First-principles data

| Formula | Symmetry | Functional | Result | experiment |
|---|---|---|---|---|
| BaAu2In | R-3m | DFT (r2SCAN) | PDOS(EF) of barium 5d orbitals per eV per atom of Ba 0.50; PDOS(EF) of gold 5d orbitals per eV per atom of Au 0.082; PDOS(EF) of indium 5s orbitals per eV per atom of In 0.061; PDOS(EF) of indium 5p orbitals per eV per atom of In 0.88 | - |
| rhodium selenide RhSe | Cmcm | r2SCAN+rVV10 | Bader partial charge averaged over Rh sites 0.11 e; Bader partial charge averaged over Se sites -0.11 e | - |
| C14H19NO | Pc | r2SCAN+rVV10 | elastic constant C11 15.8 GPa; elastic constant C12 9.7 GPa; elastic constant C13 10.1 GPa; elastic constant C22 16.1 GPa; elastic constant C23 13.5 GPa; elastic constant C33 21.0 GPa | - |
| KAlGeO4 | P63 | DFT (r2SCAN) | modulus of the aluminum nuclear quadrupole coupling e²Qq/h 1.29 MHz; highest zero-field quadrupole resonance frequency of the Al nuclei 0.387 MHz; Ge-site Vzz 1.42 ×10²¹ V/m²; Ge quadrupolar asymmetry parameter ηQ 0.00; modulus of the germanium nuclear quadrupole coupling e²Qq/h 6.71 MHz; highest zero-field quadrupole resonance frequency of the Ge nuclei 1.12 MHz | - |
| V-Mo-Co compound V2MoCo9 | R3m | DFT (r2SCAN) | PDOS(EF) of vanadium 3d orbitals per eV per atom of V 0.21; PDOS(EF) of molybdenum 4d orbitals per eV per atom of Mo 0.21; PDOS(EF) of cobalt 3d orbitals per eV per atom of Co 0.71 | - |
| rubidium lutetium copper sulfide RbLuCuS3 | Cmcm | DFT (r2SCAN) | theoretical bandgap energy 0.00 eV | - |
| YZrSbO6 | P-31c | DFT (r2SCAN) | ΔE_hull 84 meV atom⁻¹; cohesive energy of the solid 6.18 eV per atom; crystallographic density Dx 5.52 g cm⁻³; SOC-corrected formation energy -2.912 eV per atom | - |
| Hf3ZrZnGa11 | P4mm | DFT (r2SCAN) | volume 16.7 Å³ per atom | - |
| cadmium phosphorus triselenide | R-3 | hybrid DFT (HSE06) | theoretical lowest direct bandgap 2.43 eV; theoretical band gap with SOC 2.14 eV | band gap = 2.28 eV (rhombohedral) |
| Ta-Cr-Pt compound TaCr3Pt12 | P4/mmm | DFT (r2SCAN) | formation energy from the elements -0.45 eV per atom | - |
| Ba2TeSe | Pmmn | r2SCAN+rVV10 | mh* (∥ b) 0.56 m₀; m*h,a 0.67 m₀; hole eff. mass (c direction) 1.1 m₀ | - |
| FrPN2 | C2/c | hybrid DFT (HSE06) | theoretical bandgap energy 4.08 eV | - |
| Ni-Rh-Ir compound NiRhIr2 | I-4m2 | DFT (r2SCAN) | bulk elastic modulus 303 GPa | - |
| monoclinic double perovskite strontium gadolinium tantalate | - | DFT (r2SCAN) | electron effective mass along the b axis 0.76 m₀; electron effective mass at 3° from the normal to the ab plane 0.83 m₀; electron effective mass me* at 3° from a 0.89 m₀ | - |
| La8As3SeS4 | R-3m | r2SCAN+rVV10 | Bader partial charge averaged over La sites 1.61 e; Bader partial charge averaged over As sites -1.78 e; Bader partial charge averaged over Se sites -1.45 e; Bader partial charge averaged over S sites -1.53 e | - |
| hexagonal tripotassium bismuthide | P63/mmc | hybrid DFT (HSE06) | theoretical lowest direct bandgap 0.54 eV; theoretical band gap with SOC 0.06 eV; theoretical Eg^dir (with SOC) 0.06 eV | - |
| Ti-Ta-W compound TiTa5W4 | P4/mmm | DFT (r2SCAN) | DOS at the Fermi level (SOC included) 0.89 per eV per atom; cohesive energy Ec including the spin-orbit interaction 7.32 eV per atom | - |
| Ti4InGaN2 | P-6m2 | DFT (r2SCAN) | In-site Vzz -21.4 ×10²¹ V/m²; In quadrupolar asymmetry parameter ηQ 0.00; modulus of the indium nuclear quadrupole coupling e²Qq/h 400 MHz; highest zero-field quadrupole resonance frequency of the In nuclei 66.6 MHz; Ga-site Vzz -14.9 ×10²¹ V/m²; Ga quadrupolar asymmetry parameter ηQ 0.00 | - |
| C14H13N3O8 | P-1 | r2SCAN+rVV10 shifted to the HSE06 gap | zero-frequency electronic refractive index 1.98; electronic contribution to the dielectric constant 3.90; index of refraction n for 589 nm light 2.17; long-wavelength birefringence 0.830; 589 nm birefringence 1.125; photon energy at which the direct absorption coefficient reaches 1 μm⁻¹ 2.45 eV | - |
| potassium silver zinc fluoride K3Ag3ZnF8 | R-3m | r2SCAN shifted to the HSE06 gap | zero-frequency electronic refractive index 1.52; electronic contribution to the dielectric constant 2.31; index of refraction n for 589 nm light 1.53; long-wavelength birefringence 0.007; 589 nm birefringence 0.009; Vd 56 | - |
| YbRh(CO3)2 | P-1 | DFT (r2SCAN) | dNN(C–O) 1.27 Å; dNN(Rh–O) 2.20 Å; dNN(Yb–O) 2.29 Å | - |
| Na3ScBr6 | P-31c | r2SCAN+rVV10 | Bader partial charge averaged over Na sites 0.88 e; Bader partial charge averaged over Sc sites 1.94 e; Bader partial charge averaged over Br sites -0.76 e | - |
| NaGeCl3 | P21/c | r2SCAN+rVV10 | electron effective mass along the b axis 0.29 m₀; electron effective mass me* at 9° from a 3.0 m₀; electron effective mass at 9° from the normal to the ab plane 16 m₀ | - |
| Eu2(AsO4)(CO3) | P-1 | hybrid DFT (HSE06) | theoretical bandgap energy 0.20 eV | - |